DFT results

TiNiIr2 in Cmmm, spin-orbit: if heavy / the Boltzmann equation for a metal (on r2SCAN's electron-phonon coupling, with PBEsol's spin-orbit correction) / resistivity due to phonon scattering at 300 K, calculated with the r2SCAN functional and any correction for spin-orbit interaction: 24.31 μΩ·cm / ρ_ph(300 K) along the most conductive axis: 19.35 μΩ·cm / maximum-to-minimum directional resistivity ratio: 1.58 / conduction-electron mean free path at 300 K calculated with r2SCAN plus any correction for spin-orbit interaction: 6.5 nm / τ_Drude (300 K, r2SCAN, SOC-corrected where applicable): 15.3 fs / electrical resistivity of a square nanowire 8 nm wide at 300 K (r2SCAN, with any SOC correction): 29.3 μΩ·cm
CsCl-type CaCd, spin-orbit: if heavy / phonons alone in r2SCAN, at 300 K / resistivity due to phonon scattering at 300 K, calculated with the r2SCAN functional and any correction for spin-orbit interaction: 10.79 μΩ·cm / conduction-electron mean free path at 300 K calculated with r2SCAN plus any correction for spin-orbit interaction: 10.1 nm
Re2C in R3m, spin-orbit: if heavy / the Boltzmann equation for a metal (on r2SCAN's electron-phonon coupling, with PBEsol's spin-orbit correction) / resistivity due to phonon scattering at 300 K, calculated with the r2SCAN functional and any correction for spin-orbit interaction: 17.35 μΩ·cm / ρ_ph(300 K) along the best-conducting direction (r2SCAN, SOC-corrected where applicable): 12.93 μΩ·cm / resistivity anisotropy ρ_max/ρ_min (r2SCAN, with any spin-orbit correction): 1.62 / conduction-electron mean free path at 300 K calculated with r2SCAN plus any correction for spin-orbit interaction: 6.2 nm / τ_Drude (300 K, r2SCAN, SOC-corrected where applicable): 8.4 fs / electrical resistivity of a square nanowire 8 nm wide at 300 K (r2SCAN, with any SOC correction): 17.8 μΩ·cm
HfTa3C2 in P-3m1, spin-orbit: if heavy / the Boltzmann equation for a metal (on r2SCAN's electron-phonon coupling, with PBEsol's spin-orbit correction) / resistivity due to phonon scattering at 300 K, calculated with the r2SCAN functional and any correction for spin-orbit interaction: 49.66 μΩ·cm / ρ_ph(300 K) along the best-conducting direction (r2SCAN, SOC-corrected where applicable): 41.63 μΩ·cm / resistivity anisotropy ρ_max/ρ_min (r2SCAN, with any spin-orbit correction): 1.94 / conduction-electron mean free path at 300 K calculated with r2SCAN plus any correction for spin-orbit interaction: 4.1 nm / electron momentum relaxation time at 300 K (Drude model): 8.06 fs / electrical resistivity of a square nanowire 8 nm wide at 300 K (r2SCAN, with any SOC correction): 57.2 μΩ·cm